First-principles data

Calculations on ordered InSb0.5As0.5 (space group No. 115) with DFT (PBEsol) (remark: doubtful: the k-mesh, or the interpolation on it, may be too coarse) yield a shear modulus (Hill average) of 18.60 GPa, a Young's modulus (Hill average) of 49.48 GPa, a Poisson's ratio (Hill average) of 0.330, a longitudinal speed of sound in a polycrystal of 3.606 km/s, a transverse speed of sound in a polycrystal of 1.816 km/s and an elastic Debye temperature of 192.2 K.
Calculations on ordered Si0.5Sn0.5 (space group No. 225) with PET-OMAD-S (machine-learned potential) yield a shear modulus (Hill average) of 28.56 GPa, a Young's modulus (Hill average) of 75.79 GPa, an elastic constant C11 of 170.5 GPa, an elastic constant C12 of 24.22 GPa, an elastic constant C44 of 13.35 GPa and a Poisson's ratio (Hill average) of 0.327.
With PET-OMat-S (machine-learned potential), we obtain for Hf2O8TiV (space group No. 2) a shear modulus (Hill average) of 101.2 GPa, a Young's modulus (Hill average) of 261.1 GPa, a highest zone-centre vibration of the computed cell of 769.8 cm⁻¹, an energy of mixing from Ti3VO8 and Hf3VO8 in the C2/m structure of 5.603 meV/atom, a Poisson's ratio (Hill average) of 0.290 and a longitudinal speed of sound in a polycrystal of 7.008 km/s.
With SevenNet-0 (machine-learned potential), we obtain for Lu2NbO8Ta (space group No. 3) (remark: doubtful: it relaxed to a cell whose proportions differ from the given one's by over 8%) a shear modulus (Hill average) of 50.60 GPa, a Young's modulus (Hill average) of 132.4 GPa, a Poisson's ratio (Hill average) of 0.309, a longitudinal speed of sound in a polycrystal of 4.713 km/s, a transverse speed of sound in a polycrystal of 2.479 km/s and an elastic Debye temperature of 354.3 K.
Calculations on NiPd3 (space group No. 15) with EAM (force field) yield a shear modulus (Hill average) of 51.31 GPa, a Young's modulus (Hill average) of 140.8 GPa, a Poisson's ratio (Hill average) of 0.372, a longitudinal speed of sound in a polycrystal of 4.742 km/s, a transverse speed of sound in a polycrystal of 2.141 km/s and an elastic Debye temperature of 298.1 K.
With Stillinger-Weber (force field), we obtain for Cd8S5Se3Te4Zn4 (space group No. 1) a shear modulus (Hill average) of 30.29 GPa, a Young's modulus (Hill average) of 77.71 GPa, a highest zone-centre vibration of the computed cell of 403.7 cm⁻¹ and an energy of mixing from Cd2ZnSe2Te and Cd2ZnS2Te in the Cm structure of 1.946 meV/atom.
Calculations on C3MoN3Nb2Ta2W (space group No. 8) with PET-OMat-S (machine-learned potential) yield a shear modulus (Hill average) of 162.5 GPa, a Young's modulus (Hill average) of 416.9 GPa, a highest zone-centre vibration of the computed cell of 703.6 cm⁻¹, an energy of mixing from Ta2WNb3C3N3 and Ta2WMo3C3N3 in the P31m structure of -6.241 meV/atom, a Poisson's ratio (Hill average) of 0.282 and a longitudinal speed of sound in a polycrystal of 6.775 km/s.
With EAM (force field), we obtain for CoCu4 (space group No. 12) a shear modulus (Hill average) of 53.28 GPa, a Young's modulus (Hill average) of 140.9 GPa and a Poisson's ratio (Hill average) of 0.322.